Simulation summary

Q: What does LDA give for KNi₂S₂ (space group #139)?
A: The formation enthalpy is -0.77 eV per atom.

Q: What does vdW-DF3-opt1 give for V5Se2 (space group I4/mmm)?
A: The density of states N(E) averaged over approximately E_F ± 0.2 eV is 0.997 states/eV per atom.

Task: estimate the PBEsol result for PbGeAs2 (space group Fdd2).
Answer: formation enthalpy 0.05 eV per atom

Task: estimate the HSE06 result for Mg₃Hg₄Se₂Te₅ (space group #160).
Answer: theoretical band-gap energy 0.57 eV

Q: What does r2SCAN give for CuIr₇ (space group #225)?
A: The density of states N(E) averaged over approximately E_F ± 0.4 eV is 1.195 states/eV per atom, the modulus of rigidity (Hill average) is 181.2 GPa, the VRH Young's modulus is 462.8 GPa, the max. Γ phonon freq. (computed cell) is 209.5 cm^-1, the Poisson's ratio (Voigt–Reuss–Hill average) is 0.277 and the polycrystalline longitudinal sound velocity is 5.299 km/s.

Task: estimate the PBEsol result for CaFeSb2 (space group P4/nmm) (at 3 GPa).
Answer: net magnetic moment μ 0.00 μB/atom

Task: estimate the PBEsol result for gamma-brass Au₉In₄ ((001) in-plane biaxial strain of +3%, no out-of-plane cell relaxation).
Answer: density of states N(E) averaged over approximately E_F ± 0.4 eV 0.252 states/eV per atom, E_strain 25.96 meV atom⁻¹ and average of the two in-plane principal stresses (tension taken as positive) 6.715 GPa

Task: estimate the OFR2 result for K2Pd2CoS4 (space group Fmmm) (spins alternating (100) planes) (remark: doubtful: it includes the strain energy of another functional's geometry).
Answer: ΔE vs. the FM-initialized calculation -1.66 meV per Co atom

Q: What does LDA give for TiFe₆Ge₄Si₂ (space group #191)?
A: The net magnetic moment μ is 0.00 μB/atom.

Task: estimate the mBEEF result for Ni₂Si (space group #62) (-1.5% (100) biaxial strain).
Answer: density of states N(E) averaged over approximately E_F ± 0.4 eV 0.365 states/eV per atom

Q: What does HSE06+D3 give for C₂₀H₁₈ (space group #5) (+3.6% (001) biaxial strain)?
A: The theoretical band-gap energy is 3.99 eV.

Q: What does HSE06 give for Ca₂MnCrF₁₀ (space group #2) (P = 6 GPa)?
A: The atomic volume is 12.6 Å³ per atom.